formula  space group  experimental value  theory  result
Na$_2$HPO$_4$  P2$_1$, #4  -  r2SCAN  a-axis lattice constant 5.375 Å; length of lattice vector b 6.812 Å; c lattice constant 5.430 Å
Ge$_4$Si$_3$C  R3m, #160  -  PBEsol  a-axis lattice constant 3.753 Å; c lattice constant 37.34 Å
CaMgZn4As4  P2/m  -  PBEsol  a-axis lattice constant 6.803 Å; length of lattice vector b 4.081 Å; c lattice constant 7.045 Å
low cristobalite (SiO$_2$)  -  a = 4.971, c = 6.918 Å (tetragonal), density 2.26 g/cm³ (cristobalite, X-ray density, phase in fly ash sintered at 1200 C, X-ray diffraction)  PBEsol  a-axis lattice constant 5.027 Å; c lattice constant 7.005 Å; density 2.255 g/cm3; mean nearest-neighbor separation 1.620 Å; separation of the closest pair of atoms 1.620 Å